* hydroxylated monoclinic HfO$_{2}$ ($\bar{1}$11) slab, 2.3 terminal OH and 2.3 bridging OH per nm², 1.5 OH per nm² replaced by Cl, 1.31 nm² supercell: r2SCAN+rVV10 average Bader charge, before surface modification, on surface Hf atoms that receive 1 added Cl 2.72 e, mean Bader charge of surface Hf bonded to 1 added Cl, after modification 2.69 e, initial mean bond distance to back-bonded O neighbors, intact bonds, for surface Hf that takes up 1 added Cl 2.174 Å, mean bond distance from surface Hf carrying 1 added Cl to its back-bonded O neighbours, intact bonds, after modification 2.147 Å